Computed values

BEEF-vdW predicts that the (11$\bar{2}$0) surface of Rh$_3$Cu in No. 166 (5.3 Å thick) (remark: doubtful: it includes the strain energy of another functional's geometry) has a surface energy of 2.29 J/m².
r²SCAN predicts that the (010) surface of CdZn$_4$Se$_2$Te$_3$ in No. 8 (6.3 Å thick) has a surface energy of 0.36 J/m².
HSE06 predicts that the (010) surface of Ta$_3$W$_3$Mo$_2$ in No. 71 (11.3 Å thick) (remark: doubtful: it includes the strain energy of another functional's geometry) has a surface energy of 3.24 J/m².
PET-OMat-S (machine-learned potential) gives the (10$\bar{1}$0) surface of ScPd$_4$Ga$_2$Al in No. 166 (5.1 Å thick) a surface energy of 1.09 J/m².